Computed values

1. silver bismuth selenide (Ag$_{3}$BiSe$_{4}$) in I$\bar{4}$2m, tetragonal: optPBE-vdW average DOS within approximately ±0.4 eV of the Fermi level 0.593 states/eV per atom
2. C$_{2}$Hf$_{3}$N$_{3}$Zr$_{2}$ in Cm, monoclinic: BEEF-vdW average DOS within approximately ±0.4 eV of the Fermi level 0.247 states/eV per atom
3. intermetallic Y$_{6}$Zn$_{5}$Sn in Immm, orthorhombic, neutral missing Y atom (v$_{Y}$) (next to 2 Sn, 6 Y and 6 Zn), 24-atom cell: DFT (PBEsol) average DOS within approximately ±0.4 eV of the Fermi level 0.825 states/eV per atom
4. strontium gold copper silicide (SrAuCuSi$_{2}$) in I$\bar{4}$m2, tetragonal, Zn replacing Cu (Zn$_{Cu}$), 1 in 5: DFT (PBEsol) average DOS within approximately ±0.4 eV of the Fermi level 0.301 states/eV per atom